Computed values

Task: estimate the rev-vdW-DF2 result for CHCHCCO adsorbed on Ru(10-15) (remark: this method missed its lab check).
Answer: formation energy relative to CH$_{4}$(g), H$_{2}$O(g) and H$_{2}$(g) 3.67 eV

Q: What does r²SCAN give for nitrogen substituting for oxygen in amorphous InGaZnO$_{4}$ with a low density of 5.24 g/cm³ (O site, originally CN = 3 with r(O–Ga) = 1.80, 1.87 Å and r(O–Zn) = 1.95 Å, E$_{C}$ − E$_{F}$ = 0, w.r.t. ½N$_{2}$ and ½O$_{2}$) (remark: a learned potential made the glass; not checked against measurements, and a related check on crystals missed; a single hole may be bound too weakly; one site in one model)?
A: The formation energy in charge state 0 is 4.51 eV.

Q: What does r2SCAN+rVV10//rev-vdW-DF2 give for the BF/Rh(111) adsorption system (remark: the same calculation in rev-vdW-DF2 missed its lab check; the slab's lower magnetic state isn't used)?
A: The formation energy relative to BH$_{3}$(g), HF(g) and H$_{2}$(g) is -3.37 eV.

Task: estimate the RPBE//rev-vdW-DF2 result for the Mo(CH$_{3}$)F$_{5}$/Mo(321) adsorption system (remark: the same calculation in rev-vdW-DF2 missed its lab check; some starts fell apart, so it may be short-lived).
Answer: E$_{f}$ (vs. Mo(s), CH$_{4}$(g), HF(g), H$_{2}$(g)) -2.07 eV